Calculations on the sulfur dopant occupying germanium site 2, surrounded by 3 Ti, 2 Ge and 1 Si, in the film of an a-Ti0.50(Si,Ge)0.50-on-Si0.5Ge0.5 contact (sample 23) with r2SCAN (VASP, relaxed) yield a segregation energy E_seg from the bulk of -2.34 eV, an electron Schottky barrier shift ΔφBn of 0.0285 eV and a volume expansion caused by the dopant of -6.12 Å3.
Calculations on the boron impurity occupying silicon site 1 in plane 4, surrounded by 4 Si, at an amorphous Ti0.50Si0.50 contact on silicon (sample 6) with r2SCAN (VASP, relaxed) yield a segregation energy E_seg from the bulk of -0.644 eV, an electron Schottky barrier shift ΔφBn of 0.676 eV and a volume expansion caused by the dopant of -11.0 Å3.
Calculations on sample 15 of silicon contacted by amorphous Ti0.50Si0.50 with the Si atom at site 1 of plane 1 (adjacent to 2 Ti and 3 Si) replaced by Se with PET-MAD (a learned potential, unrelaxed) yield a segregation energy E_seg from the bulk of -1.76 eV.